[vdW-DF2] Hf(OMe)4 adsorbed on W(110), with half a layer of O in threefold hollows (2×1), not dissociated, surface concentration 0.88E14 cm-2: shortest Hf-O bond length between adsorbate and surface = 2.19 Å
[r2SCAN+rVV10] Hf(OMe)4 adsorbed on dried amorphous SiO2, with strained, exposed Si and 1.4 free OH per nm², not dissociated, surface concentration 0.69E14 cm-2 (remark: one small patch, and a learned potential made the glass; the surface is metastable, as it has a lower form; at best metastable, as a reacted form is lower in r2SCAN+rVV10): shortest Hf-O bond length between adsorbate and surface = 2.07 Å, shortest O-Si bond length between adsorbate and surface = 1.75 Å, largest change in Hf-O bond length on adsorption = 0.227 Å, largest change in C-O bond length on adsorption = 0.050 Å
[vdW-DF2] HfF4 over Ru(0001) partly covered by a (2×2) O adlayer of one-quarter monolayer in hcp threefold hollows, not dissociated, surface concentration 0.99E14 cm-2: shortest Hf-O bond length between adsorbate and surface = 2.28 Å
[rev-vdW-DF2] HfBr4 on the 0.5 ML threefold-O (2×1) precovered Mo(110) surface, not dissociated, surface concentration 0.89E14 cm-2 (remark: partly dissociated, with a bond stretched by over 18%): shortest Hf-O bond length between adsorbate and surface = 2.03 Å
[rev-vdW-DF2] HfI4 adsorbed on TiN(111) whose next N layer is made up entirely of O, with one H per three O, attached to O, not dissociated, surface concentration 1.08E14 cm-2 (remark: an idealized termination): shortest Hf-O bond length between adsorbate and surface = 2.03 Å
[rev-vdW-DF2] adsorbed HfCl4 on clean RuO2(110), not dissociated, surface concentration 0.85E14 cm-2 (remark: partly dissociated, with a bond stretched by over 18%): shortest Hf-O bond length between adsorbate and surface = 2.09 Å